Q: What does r2SCAN on r2SCAN+rVV10 geometries give for an S atom (in a molecule with no bond to the surface; bonded to H and C; accepting an H bond from O, donating an H bond to O) of intact adsorbed PhSH on non-crystalline SiO₂ carrying 4.1 OH per nm² of surface (adsorbate coverage of 0.69 per nm²) (remark: one small patch, and a learned potential made the glass; the surface is metastable, as it has a lower form)?
A: The ground-state partial charge on S from Bader analysis is 0.01 e, the Bader charge of S with the core hole (hole charge included) is -0.05 e and the number of electrons gained by the adsorbate on core-hole formation from Bader analysis, which overestimates the charge transfer is 0.11.

Task: estimate the r2SCAN on r2SCAN+rVV10 geometries result for an S atom (bonded to 4 F, and to 2 Ru of the surface) of intact adsorbed SF4 on Ru(0001) (clean surface) (adsorbate coverage of 0.99 per nm²) (remark: at best metastable, as a reacted form is lower).
Answer: ground-state partial charge on S from Bader analysis 1.70 e, Bader charge of S with the core hole (hole charge included) 1.14 e and number of electrons gained by the adsorbate on core-hole formation from Bader analysis, which overestimates the charge transfer 1.05

Task: estimate the r2SCAN on r2SCAN+rVV10 geometries result for an S atom (in CH3O3S; bonded to 3 O and C) of the adsorbed product of the step OH* + MeSO3H → O3SMe* + H2O on hydroxylated m-HfO₂(1̄11) with terminal and bridging OH coverages of 2.3 and 2.3 nm⁻² (adsorbate coverage of 0.76 per nm²) (remark: the product may have lower forms).
Answer: ground-state partial charge on S from Bader analysis 3.22 e, Bader charge of S with the core hole (hole charge included) 2.39 e and number of electrons gained by the adsorbate on core-hole formation from Bader analysis, which overestimates the charge transfer 0.16

Q: What does r²SCAN give for interstitial H in 2H-MoS2 (P63/mmc) (2H polytype, at the measured lattice, charge -1)?
A: The average net Bader charge of 2 sulfur atoms at a distance of 3.6 Å from the defect centre is -0.64 e, the net atomic charge from Bader analysis for one S atom 3.7 Å from the center of the defect is -0.62 e, the net atomic charge from Bader analysis for one Mo atom 3.8 Å from the center of the defect is 1.24 e, the average net Bader charge of 2 molybdenum atoms at a distance of 4.1 Å from the defect centre is 1.24 e, the net atomic charge from Bader analysis for one Mo atom 4.2 Å from the center of the defect is 1.16 e and the net atomic charge from Bader analysis for one S atom 4.4 Å from the center of the defect is -0.66 e.

Q: What does r²SCAN give for a nearest-neighbor Cl(S)–Hᵢ pair in tungstenite (tungsten disulfide) (No. 194) (2H structure, lattice parameters fixed at measured values, net charge 0)?
A: The average net Bader charge of 2 sulfur atoms at a distance of 3.6 Å from the defect centre is -0.68 e, the average net Bader charge of 2 tungsten atoms at a distance of 3.9 Å from the defect centre is 1.35 e, the average net Bader charge of 2 sulfur atoms at a distance of 4.5 Å from the defect centre is -0.69 e, the net atomic charge from Bader analysis for one S atom 4.6 Å from the center of the defect is -0.66 e and the average net Bader charge of 2 tungsten atoms at a distance of 4.9 Å from the defect centre is 1.34 e.